At the PBE+D3 level, Mg2ZnCdO4 [P-4m2, #115] shows an electron effective mass m* of 0.25 m₀.
At the GGA-PBEsol level, beta-quartz GeO2 shows an electron effective mass m* of 0.39 m₀.
According to GGA-PBEsol, Cd3SeTe2 [Imm2, #44] (+2.4% shear strain between [010] and [100]) has an electron effective mass m* of 0.05 m₀.
According to GGA-PBEsol, a sheet of Bi5SbTe9 has an electron effective mass m* of 0.09 m₀.